Calculated properties

(11$\bar{2}$0) CdBeSeTe surface (#156), 8.3 Å slab / PBE+D3(BJ) / EA 3.67 eV
NaLiCu2Se2 (P4mm) / optB88-vdW / Voigt–Reuss–Hill shear modulus 18.95 GPa / isotropic Young's modulus in the Voigt–Reuss–Hill (VRH) scheme 49.82 GPa / elastic stiffness c11 93.18 GPa / elastic stiffness c12 11.99 GPa
AlGaAsSb (#6) / DFT (PBE) / mean nearest-neighbour (NN) distance of arsenic for a coordination number of 4 2.542 Å
SrPbTi$_{2}$O$_{6}$ (#225) / RPBE / conduction-band effective mass 0.67 m_e
Sb$_{2}$Te$_{3}$, bismuth substituting for tellurium (BiTe) (3-fold site) in a sheet, site fraction 1/21 / DFT (r2SCAN) (remark: doubtful) / electron work function 5.09 eV
(001) rock salt MgSe surface (#225), 13.6 Å slab / DFT (LDA) / ionization energy 5.45 eV
(0001) MoPb$_{2}$ surface (#181), 12.6 Å slab / r²SCAN+rVV10 (remark: doubtful: it includes the strain energy of another functional's geometry) / surface formation energy 0.87 J/m²
HfSnSe$_{2}$Te$_{2}$ (#6), neutral tin-on-tellurium antisite defect (SnTe) (next to 2 Hf and 1 Sn), calculated in a cell of 24 atoms / r²SCAN+D3(BJ) / mean radial shift ⟨Δr⟩ of the defect's first neighbours (negative if inward) -0.136 Å / maximum host-atom displacement Δr$_{max}$ 0.934 Å